crystal, system, method, remark, net Co deposition per ALD cycle at 200 °C [atoms/nm²], net Si deposition per ALD cycle at 200 °C [atoms/nm²]
Co(iPr-dad)2/Si2Cl6/H2 thermal ALD process for CoSi on CoSi(100) with mixed Co/Si termination, "doses: 10 Pa for 2 s then 100 Pa for 10 s then 100 Pa for 10 s, with 5 s purges, iPr-dad: 1,4-diisopropyl-1,4-diazabutadiene", a mean-field microkinetic model on r2SCAN+rVV10//rev-vdW-DF2 (worse than guessing on published processes), "this model missed its lab check; growth from the precursor alone may be false; the model has no sink for the precursor's carbon, so any that stays limits growth; some by-products' volatility is assumed; the slab's lower magnetic state isn't used; no growth of CoSi, with solid Si3N4 favoured; that may be false, as this functional puts deposition too far uphill", 0.055, 0.11